Simulation summary

[r2SCAN] Al₂GaRhSc₃Ge₂ in Amm2, orthorhombic: room-temperature resistivity = 44.0 μΩ-cm